Computed values

At the harmonic transition-state theory on RPBE//rev-vdW-DF2 level, the reaction Ru(C6H6)(chd)* → Ru(C6H6)* + chd* on Al-terminated RuAl(100) precovered with 16.1 H per nm² (1.61 nm² cell, chd: 1,3-cyclohexadiene) (remark: only an estimate, as no saddle converged; may be too fast, as any rise to the separated fragments isn't counted) shows a log10 of the forward rate constant in s⁻¹ (200 °C) of -25.3, a log10 of the forward rate constant in s⁻¹ (300 °C) of -18.7, a log10 of the forward rate constant in s⁻¹ (400 °C) of -14.0 and a log10 of the reaction probability per collision from the gas (300 °C, if the layer doesn't block it) of -36.8.
According to harmonic transition-state theory on RPBE//rev-vdW-DF2, the reaction Si2H6* → 2 SiH3* on Mo(321) precovered with 7.2 Cl per nm² (1.11 nm² cell) (remark: the layer rearranges into a higher form than its reference, and a lower one may exist; an adsorbed state may be short-lived; it may split as it lands; only an estimate, as no saddle converged; the reactant is unbound in this method, so this means little) has a log10 of the forward rate constant in s⁻¹ (200 °C) of 10.2, a log10 of the forward rate constant in s⁻¹ (300 °C) of 10.6 and a log10 of the forward rate constant in s⁻¹ (400 °C) of 10.9.
According to harmonic transition-state theory on optB88-vdW//rev-vdW-DF2, CF3C(O)CC(CF3)O* → CF2C(O)CC(CF3)O* + F*, Al/Cu-terminated η2-CuAl(001), axes b < c < a (remark: the same calculation in rev-vdW-DF2 missed its lab check on barriers) has a log10 of the forward rate constant in s⁻¹ (200 °C) of 11.1, a log10 of the forward rate constant in s⁻¹ (300 °C) of 11.4, a log10 of the forward rate constant in s⁻¹ (400 °C) of 11.5 and a log10 of the backward rate constant in s⁻¹ (300 °C, per site at unit coverages) of -6.9.
At the harmonic transition-state theory on rev-vdW-DF2 level, the reaction Co(CO)4* → Co(CO)3* + CO* on Al/Co-terminated CoAl(110) precovered with 4.4 CO per nm² (0.91 nm² cell) (remark: this method missed its lab check on clean surfaces' barriers; an adsorbed state may be short-lived; it may split as it lands; no saddle, as the path falls straight to the products; may be too fast, as any rise to the separated fragments isn't counted) shows a log10 of the forward rate constant in s⁻¹ (200 °C) of 10.9, a log10 of the forward rate constant in s⁻¹ (300 °C) of 11.3 and a log10 of the forward rate constant in s⁻¹ (400 °C) of 11.5.
According to harmonic transition-state theory on RPBE//rev-vdW-DF2, cyclo[CCCH2CH2CCCHCH]* → cyclo[CCCH2CHCCCHCH]* + H* on Ir(100) has a log10 of the forward rate constant in s⁻¹ (200 °C) of 3.3, a log10 of the forward rate constant in s⁻¹ (300 °C) of 5.0, a log10 of the forward rate constant in s⁻¹ (400 °C) of 6.2 and a log10 of the backward rate constant in s⁻¹ (300 °C, per site at unit coverages) of 4.3.
According to harmonic transition-state theory on rev-vdW-DF2, the reaction Al(CH3)* → Al* + CH3* on Al/Rh-terminated RhAl(110) precovered with 15.8 Al per nm² (lateral cell area: 1.01 nm²) (remark: this method missed its lab check on clean surfaces' barriers; the surface itself rearranges) has a log10 of the forward rate constant in s⁻¹ (200 °C) of 3.2, a log10 of the forward rate constant in s⁻¹ (300 °C) of 4.8, a log10 of the forward rate constant in s⁻¹ (400 °C) of 5.9 and a log10 of the backward rate constant in s⁻¹ (300 °C, per site at unit coverages) of 7.3.
At the harmonic transition-state theory on rev-vdW-DF2 level, the HCOOH* → CHOH* + O* step on ruthenium(0001) carrying 1.9 preadsorbed 1,3-cyclohexadiene (chd) molecules per nm² (1.59 nm² cell, chd: 1,3-cyclohexadiene) (remark: this method missed its lab check on clean surfaces' barriers) shows a log10 of the forward rate constant in s⁻¹ (200 °C) of 5.5, a log10 of the forward rate constant in s⁻¹ (300 °C) of 6.7 and a log10 of the forward rate constant in s⁻¹ (400 °C) of 7.5.
According to harmonic transition-state theory on optB88-vdW//rev-vdW-DF2, the reaction Co(Me-amd)2* → Co(CH3NC(CH2)NCH3)(Me-amd)* + H* on Si-terminated CoSi2(111) precovered with 8.1 Cl per nm² (1.49 nm² cell, Me-amd: N,N'-dimethylacetamidinate) (remark: the same calculation in rev-vdW-DF2 missed its lab check on clean surfaces' barriers; the surface itself rearranges; includes a transfer of charge that depends on the cell, and is probably overstated; may be too fast, as any rise to the separated fragments isn't counted) has a log10 of the forward rate constant in s⁻¹ (200 °C) of -13.6, a log10 of the forward rate constant in s⁻¹ (300 °C) of -9.3 and a log10 of the forward rate constant in s⁻¹ (400 °C) of -6.2.